formula  symmetry  method  result
RbCrI3  C2/c, no. 15  r²SCAN+U+rVV10 shifted to the HSE06 gap  calculated E_onset − E_g 0.08 eV; threshold energy for direct absorption of 10 per micrometer 3.62 eV; direct absorption coefficient at 589 nm 0.00 per μm; ideal solar cell efficiency for a 0.5 μm thick absorber with direct absorption only 8.9 %
DyRh2Zn20  Fd-3m, no. 227  r2SCAN meta-GGA  PDOS(E_F) of dysprosium 5d orbitals per eV per atom of Dy 0.65; PDOS(E_F) of rhodium 4d orbitals per eV per atom of Rh 0.28; PDOS(E_F) of zinc 3d orbitals per eV per atom of Zn 0.006
LuFe2  P6_3/mmc, no. 194  r2SCAN meta-GGA  DOS(E_F) 0.97 per eV per atom
Zr6PdGa  Pm-3  r2SCAN meta-GGA  DOS(E_F) 1.14 per eV per atom
IrPdZnGa  F-43m  r2SCAN meta-GGA  mean Bader basin volume V_Bader of Ir 19.1 Å^3; mean Bader basin volume V_Bader of Pd 15.6 Å^3; mean Bader basin volume V_Bader of Zn 10.1 Å^3; mean Bader basin volume V_Bader of Ga 10.8 Å^3
lead tetraborate (PbB4O7)  Pmn2_1, no. 31  r2SCAN meta-GGA  CBM effective mass 0.67 m₀
BaCaAu4  P6/mmm, no. 191  r2SCAN meta-GGA  ε″ (interband, 3 eV) 6.7; ε″ (interband, 5 eV) 5.3
KI4  P1, no. 1  r²SCAN+rVV10  T_lum (film thickness 10 nm) 83 %; hyperbolic spectral bandwidth Δ(ħω) 2.59 eV; average imaginary part of the interband relative permittivity (800–2500 nm) 0.94